| formula | symmetry | functional | result | experiment |
|---|---|---|---|---|
| AlMgLiSe₃ | P2₁, monoclinic | r2SCAN | D_calc 3.36 g/cm3; E_hull (compound itself excluded from the hull) 3 meV per atom; cohesion energy 3.75 eV/atom | - |
| V₂Ho₂O₇ pyrochlore | - | r2SCAN | D_calc 7.32 g/cm3; E_hull (compound itself excluded from the hull) 50 meV per atom | - |
| UAu2 | P6/mmm | r2SCAN | D_calc 16.73 g/cm3; E_hull (compound itself excluded from the hull) -100 meV per atom; cohesion energy 4.59 eV/atom; DOS(EF) 0.39 per eV per atom | - |
| Ba₇B₄Se₁₃ | C2/c, monoclinic | r2SCAN+rVV10 | D_calc 4.89 g/cm3; E_hull (compound itself excluded from the hull) -34 meV per atom; cohesion energy 4.70 eV/atom | - |
| ordered Mg₀.₂₅Zn₀.₇₅Se | I-42m, tetragonal | r2SCAN | D_calc 4.72 g/cm3; E_hull (compound itself excluded from the hull) 11 meV per atom; cohesion energy 3.02 eV/atom | - |
| monoclinic NbAlO₄ | - | r2SCAN | D_calc 4.31 g/cm3; E_hull (compound itself excluded from the hull) 51 meV per atom; cohesion energy 6.60 eV/atom | - |
| PbMoTi₂ | Fm-3m, cubic | r2SCAN | D_calc 9.42 g/cm3; E_hull (compound itself excluded from the hull) 132 meV per atom; cohesion energy 4.48 eV/atom; DOS(EF) 0.31 per eV per atom | - |
| Ca3Ga3Si2 | Cmcm | r2SCAN | D_calc 3.53 g/cm3; E_hull (compound itself excluded from the hull) 39 meV per atom; cohesion energy 3.56 eV/atom; DOS(EF) 0.31 per eV per atom | - |
| ZnAgMg | Cmcm, orthorhombic | r2SCAN | D_calc 6.19 g/cm3; cohesion energy 2.14 eV/atom; DOS(EF) 0.299 per eV per atom | - |
| La2Ti2SiO9 | P21/c | r2SCAN | D_calc 4.94 g/cm3; E_hull (compound itself excluded from the hull) 29 meV per atom; cohesion energy 6.88 eV/atom | - |
| perovskite NiKF₃ | - | r2SCAN | D_calc 3.99 g/cm3; E_hull (compound itself excluded from the hull) -24 meV per atom; cohesion energy 4.27 eV/atom | density 3.986 g/cm³ (cubic perovskite, 298 K, X-ray density) |
| Cu₇Ge | P2₁/m, monoclinic | r2SCAN | D_calc 9.04 g/cm3; E_hull (compound itself excluded from the hull) 11 meV per atom; cohesion energy 3.88 eV/atom; DOS(EF) 0.29 per eV per atom | - |